Calculated properties

The Zr–Be complex (Zr_Al–Be_Al) in wurtzite AlN (charge +1, spin 1/2, about C1 symmetry, nucleus: Al with 4 N at 1.87 to 1.90 Å, 1.89 Å from the atom with the most spin, the higher in isotropic coupling's size of 2 such) was studied in DD-PBE0 on HSE06 geometries (remark: the isotropic part lacks core polarization), where its isotropic hyperfine parameter a for ²⁷Al equals -27.6 MHz and its ²⁷Al anisotropic hyperfine constant b (A∥ = a + 2b) equals 1.08 MHz.